Crystal  Space group  Theory  Remark  Total magnetic moment per atom [μ_B/atom]
Ta4V2C  Fd-3m  r²SCAN  the magnetic order is undecided  0.00
rhombohedral AsCuGeSe  R3m  r²SCAN  -  0.00